{"compound": "Ti2NbP", "space_group": "Cmcm, #63", "method": "GGA-PBEsol", "cell volume per atom [Å^3/atom]": 15}